{"formula": "PdGe", "sg": "R-3m", "xc": "PBEsol+DMFT", "largest long-lived d-shell local moment in the paramagnetic state [Bohr magnetons]": 0.017, "largest instantaneous d-electron local moment [Bohr magnetons]": 0.754, "effective mass enhancement": 1.016}
{"formula": "BClBrI", "sg": "P21/m", "case": "at 1 GPa", "xc": "r2SCAN+D3(BJ)", "computed energy band gap [eV]": 3.40}
{"formula": "Sc4Au3In", "sg": "R-3m", "xc": "PET-OMat-S (machine-learned potential)", "lowest optical phonon frequency at Γ (imaginary shown as negative) [cm^-1]": 22.70}
{"formula": "pyrite-type IrO₂", "xc": "vdW-DF", "density of states within about 0.4 eV of the Fermi energy [states/eV per atom]": 0.655}